Simulation summary

r2SCAN meta-GGA gives BaPdAs2 (Cmcm) a density of 6.92 g/cm³, an energy above competing phases of -18 meV/atom, a cohesive energy of 3.89 eV/atom and a states at Fermi level of 0.30 per eV per atom.
r2SCAN meta-GGA gives Pt8Si (I4/mmm) a density of 19.63 g/cm³, a cohesive energy of 5.72 eV/atom and a states at Fermi level of 1.05 per eV per atom.
r2SCAN meta-GGA predicts that Al2 K1 Na1 O4 (I-4) has a density of 2.80 g/cm³, an energy above competing phases of 42 meV/atom and a cohesive energy of 5.33 eV/atom.
r2SCAN meta-GGA gives Cs2UO4 (I4/mmm) a density of 6.49 g/cm³, an energy above competing phases of -107 meV/atom and a cohesive energy of 5.44 eV/atom. When Cs2UO4 (I4/mmm) is measured, the density is 6.6 g/cm³ (tetragonal, 298 K).
r2SCAN meta-GGA predicts that PdAu4 (I4/m) has a density of 17.52 g/cm³, an energy above competing phases of 0 meV/atom, a cohesive energy of 3.60 eV/atom and a states at Fermi level of 0.29 per eV per atom.
DFT (PBE) predicts that Ga3 Ir1 (Pnma) has a density of 9.97 g/cm³, an energy above competing phases of -4 meV/atom, a cohesive energy of 4.16 eV/atom and a states at Fermi level of 0.31 per eV per atom.
r2SCAN+rVV10 gives ThSnTe (I4/mmm) a density of 8.99 g/cm³, an energy above competing phases of -126 meV/atom, a cohesive energy of 5.26 eV/atom and a states at Fermi level of 0.19 per eV per atom.
r2SCAN meta-GGA gives Ca1 Ge1 Na3 Ni1 (P4/nmm) a density of 2.35 g/cm³, an energy above competing phases of 27 meV/atom, a cohesive energy of 2.57 eV/atom and a states at Fermi level of 0.53 per eV per atom.